First-principles data

Crystal	Space group	Theory	Remark	Result
ordered HgS₀.₅Se₀.₅	I-42d	MACE-MPA-0 (machine-learned potential)	-	VRH shear modulus G 13.35 GPa; Young's modulus E in the Hill approximation 36.32 GPa; single-crystal elastic constant C11 52.40 GPa; single-crystal elastic constant C12 39.07 GPa; single-crystal elastic constant C13 38.98 GPa; single-crystal elastic constant C33 52.09 GPa
La₃Y₂Au₃	Immm	PET-OMAD-S (machine-learned potential)	-	VRH shear modulus G 13.12 GPa; Young's modulus E in the Hill approximation 36.60 GPa; Poisson's ratio from the Hill-averaged bulk and shear moduli 0.395; isotropic aggregate VP 2.890 km s⁻¹; vt (polycrystal) 1.204 km s⁻¹; Debye temperature from elastic constants 134.8 K
LaRhGe	P6₃/mmc	MACE-MPA-0 (machine-learned potential)	-	VRH shear modulus G 18.22 GPa; Young's modulus E in the Hill approximation 50.64 GPa; single-crystal elastic constant C11 127.3 GPa; single-crystal elastic constant C12 107.1 GPa; single-crystal elastic constant C13 51.10 GPa; single-crystal elastic constant C33 77.16 GPa
Mg₂AgGaS₄	I-42m	SevenNet-l3i5 (machine-learned potential)	-	VRH shear modulus G 18.95 GPa; Young's modulus E in the Hill approximation 51.06 GPa; single-crystal elastic constant C11 73.61 GPa; single-crystal elastic constant C12 49.77 GPa; single-crystal elastic constant C13 47.00 GPa; single-crystal elastic constant C33 68.78 GPa
ordered CdS₀.₅Se₀.₁₂₅Te₀.₃₇₅	Cm	PET-MAD-S 1.6 (machine-learned potential)	-	VRH shear modulus G 14.35 GPa; Young's modulus E in the Hill approximation 39.15 GPa; Poisson's ratio from the Hill-averaged bulk and shear moduli 0.364
ordered Cd₀.₇₅Hg₀.₂₅Se₀.₂₅S₀.₇₅	Amm2	PET-OMat-S (machine-learned potential)	-	VRH shear modulus G 16.81 GPa; Young's modulus E in the Hill approximation 45.32 GPa; highest Γ-point phonon frequency of the simulation cell 269.6 cm⁻¹; energy relative to the composition-weighted average of Cd₃HgS₄ and Cd₃HgSe₄ in their Amm2 forms 1.015 meV/atom; Poisson's ratio from the Hill-averaged bulk and shear moduli 0.348; isotropic aggregate VP 3.645 km s⁻¹
SrRhZn	P4/nmm	PET-OMAD-S (machine-learned potential)	-	VRH shear modulus G 25.43 GPa; Young's modulus E in the Hill approximation 61.87 GPa; single-crystal elastic constant C11 93.27 GPa; single-crystal elastic constant C12 25.85 GPa; single-crystal elastic constant C13 21.51 GPa; single-crystal elastic constant C33 37.18 GPa
ordered Zn₀.₁₂₅Cd₀.₃₇₅Hg₀.₅Te	Cm	Stillinger-Weber (force field)	-	VRH shear modulus G 17.23 GPa; Young's modulus E in the Hill approximation 45.70 GPa; highest Γ-point phonon frequency of the simulation cell 252.4 cm⁻¹; energy relative to the composition-weighted average of CdHgTe₂ and ZnHgTe₂ in their P3m1 forms 1.945 meV/atom; Poisson's ratio from the Hill-averaged bulk and shear moduli 0.326; isotropic aggregate VP 3.094 km s⁻¹
LiScPdSn	F-43m	PET-OMAD-S (machine-learned potential)	-	VRH shear modulus G 44.36 GPa; Young's modulus E in the Hill approximation 114.9 GPa; single-crystal elastic constant C11 120.5 GPa; single-crystal elastic constant C12 79.64 GPa; single-crystal elastic constant C44 73.98 GPa; Poisson's ratio from the Hill-averaged bulk and shear moduli 0.295
ZrTiNb2Ni4Si8	I4mm	SevenNet-l3i5 (machine-learned potential)	-	VRH shear modulus G 71.61 GPa; Young's modulus E in the Hill approximation 189.8 GPa; highest Γ-point phonon frequency of the simulation cell 423.3 cm⁻¹; energy relative to the composition-weighted average of TiNbNi₂Si₄ and ZrNbNi₂Si₄ in their P4mm forms 3.799 meV/atom; Poisson's ratio from the Hill-averaged bulk and shear moduli 0.325; isotropic aggregate VP 6.914 km s⁻¹
CrPd4	I4/m	PET-OMat-S (machine-learned potential)	not the ground state	VRH shear modulus G 57.42 GPa; Young's modulus E in the Hill approximation 150.3 GPa; single-crystal elastic constant C11 195.2 GPa; single-crystal elastic constant C12 93.44 GPa; single-crystal elastic constant C13 109.3 GPa; single-crystal elastic constant C33 163.6 GPa
Y5N	R-3m	PET-OMAD-S (machine-learned potential)	-	VRH shear modulus G 29.03 GPa; Young's modulus E in the Hill approximation 72.81 GPa; single-crystal elastic constant C11 107.2 GPa; single-crystal elastic constant C12 31.74 GPa; single-crystal elastic constant C13 18.01 GPa; single-crystal elastic constant C33 96.36 GPa
ordered In₀.₅Ga₁.₅Al₂N₃P	Cm	PET-OMAD-S (machine-learned potential)	-	VRH shear modulus G 72.49 GPa; Young's modulus E in the Hill approximation 185.9 GPa; highest Γ-point phonon frequency of the simulation cell 613.3 cm⁻¹; energy relative to the composition-weighted average of Ga₂Al₂N₃P and In₂Al₂N₃P in their Cmm2 forms 15.29 meV/atom; Poisson's ratio from the Hill-averaged bulk and shear moduli 0.282; empirically estimated Vickers hardness 10.95 GPa
Ti₂ZnO	Cmcm	MACE-MPA-0 (machine-learned potential)	-	VRH shear modulus G 71.84 GPa; Young's modulus E in the Hill approximation 185.7 GPa; Poisson's ratio from the Hill-averaged bulk and shear moduli 0.292; isotropic aggregate VP 6.481 km s⁻¹; vt (polycrystal) 3.510 km s⁻¹; Debye temperature from elastic constants 501.0 K
Ba₂AuAs	Immm	PET-OMat-S+D3(BJ) (machine-learned potential)	-	VRH shear modulus G 20.88 GPa; Young's modulus E in the Hill approximation 52.88 GPa; Poisson's ratio from the Hill-averaged bulk and shear moduli 0.267; isotropic aggregate VP 3.004 km s⁻¹; vt (polycrystal) 1.695 km s⁻¹; Debye temperature from elastic constants 178.2 K
Ta₂MoCo	P4/mmm	MACE-MPA-0 (machine-learned potential)	-	VRH shear modulus G 72.82 GPa; Young's modulus E in the Hill approximation 195.1 GPa; single-crystal elastic constant C11 373.8 GPa; single-crystal elastic constant C12 152.5 GPa; single-crystal elastic constant C13 125.4 GPa; single-crystal elastic constant C33 289.2 GPa
magnesium metavanadate (MgV₂O₆)	C2/m	r2SCAN	doubtful: this method may have relaxed the cell to another structure than the given one	VRH shear modulus G 26.80 GPa; Young's modulus E in the Hill approximation 66.79 GPa
Fe₄Ru₈MgInGa₂	I4/mmm	MACE-MPA-0 (machine-learned potential)	-	VRH shear modulus G 93.35 GPa; Young's modulus E in the Hill approximation 242.3 GPa; highest Γ-point phonon frequency of the simulation cell 331.6 cm⁻¹; energy relative to the composition-weighted average of Fe₂Ru₄InGa and Fe₂Ru₄MgGa in their P4/mmm forms -1.737 meV/atom; Poisson's ratio from the Hill-averaged bulk and shear moduli 0.298; isotropic aggregate VP 5.784 km s⁻¹
CsRbFeH₄	I-4m2	MACE-MPA-0 (machine-learned potential)	-	VRH shear modulus G 5.36 GPa; Young's modulus E in the Hill approximation 14.24 GPa; highest Γ-point phonon frequency of the simulation cell 1633 cm⁻¹; energy relative to the composition-weighted average of Cs₂FeH₄ and Rb₂FeH₄ in their I4/mmm forms 7.130 meV/atom; Poisson's ratio from the Hill-averaged bulk and shear moduli 0.328; isotropic aggregate VP 2.706 km s⁻¹
V₂MnCo₉	P4/mmm	MACE-MPA-0 (machine-learned potential)	-	VRH shear modulus G 101.7 GPa; Young's modulus E in the Hill approximation 257.8 GPa; single-crystal elastic constant C11 271.3 GPa; single-crystal elastic constant C12 147.9 GPa; single-crystal elastic constant C13 140.7 GPa; single-crystal elastic constant C33 260.6 GPa
ordered K₀.₅Rb₀.₅LiTe	P4mm	PET-OMat-S (machine-learned potential)	-	VRH shear modulus G 10.88 GPa; Young's modulus E in the Hill approximation 27.30 GPa; energy relative to the composition-weighted average of RbLiTe and KLiTe in their P4/nmm forms 3.024 meV/atom; Poisson's ratio from the Hill-averaged bulk and shear moduli 0.255; isotropic aggregate VP 3.106 km s⁻¹; vt (polycrystal) 1.782 km s⁻¹
ordered In₀.₅Ga₀.₅Se₀.₅Te₀.₅	P6₃mc	rVV10	-	VRH shear modulus G 13.41 GPa; Young's modulus E in the Hill approximation 34.46 GPa; single-crystal elastic constant C11 60.31 GPa; single-crystal elastic constant C12 16.83 GPa; single-crystal elastic constant C13 13.74 GPa; single-crystal elastic constant C33 37.69 GPa
TiV	P4/nmm	MEAM (force field)	-	VRH shear modulus G 121.2 GPa; Young's modulus E in the Hill approximation 279.9 GPa; single-crystal elastic constant C11 309.1 GPa; single-crystal elastic constant C12 67.17 GPa; single-crystal elastic constant C13 24.28 GPa; single-crystal elastic constant C33 365.6 GPa
MgHg2SSe2	Cmc21	PET-OMAD-S (machine-learned potential)	-	VRH shear modulus G 13.45 GPa; Young's modulus E in the Hill approximation 37.08 GPa; Poisson's ratio from the Hill-averaged bulk and shear moduli 0.379; isotropic aggregate VP 3.277 km s⁻¹; vt (polycrystal) 1.448 km s⁻¹; Debye temperature from elastic constants 163.1 K